Calculated properties

formula; space group; system; theory; remark; atomic volume [Å3/atom]
TiV3In2Ge2; P3m1; -; BEEF-vdW; -; 18.2
RbKNaAs; P63mc; -; LDA; -; 31.3
Pt7Pd; Fm-3m; 12 GPa; PET-OMat-S (machine-learned potential); -; 14.8
La3Ni2S6; I4/mmm; biaxial ε_∥ = -1.2%, (001) plane; PET-OMat-S (machine-learned potential); -; 21.4
K3AsS4; I-42m; -; PET-OMAD-S (machine-learned potential); -; 34.6
Mn8N; Fm-3m; -; PBEsol; doubtful; 10.1
In4Ga2P3As3; P-4m2; -; PBEsol; -; 24.9
CoNiSi2; Pmc21; -0.5% biaxial strain in the (001) plane; PBEsol; -; 11.5
Ru3Ir; P3m1; biaxial ε_∥ = -2.4%, (0001) plane; r2SCAN; -; 13.2
Ti4N3O; Cmmm; -; r2SCAN; -; 9.6
InSbSe4; P-1; -; PBEsol; -; 25.2
ordered Hf0.75Ti0.25O2; Pmmm; 3 GPa; PBEsol; -; 10.2
SrCa2MoN4; Pmn21; 2 GPa; PET-MAD-S 1.6 (machine-learned potential); -; 16.9
Cd5ZnSSe5; P3m1; -; Stillinger-Weber (force field); -; 26.2
Ga2AlNSb2; P3m1; -; SevenNet-0 (machine-learned potential); -; 23.4
La2Pd4Al3Si; P-4m2; -; r2SCAN; -; 19.4
Na5CuN2; I4/mmm; 4 GPa; MACE-MPA-0 (machine-learned potential); -; 21.2
Sr2UNiO6; Fm-3m; -; PBEsol; -; 13.3
K3TaSeTe3; R3m; -; r2SCAN; -; 38.1
Nb6MoMn; Cmmm; -; MACE-MPA-0 (machine-learned potential); -; 17.0
ordered Hf0.5Ti0.5VSeTe3; P1; -; r2SCAN+D3(BJ); -; 26.2
AlBiTe; Cmc21; -; r2SCAN; -; 33.8
NaIn4I5; R-3m; biaxial ε_∥ = +2.4%, (0001) plane; r2SCAN; -; 41.4
MgSc2HfO6; R3; -; r2SCAN; -; 11.6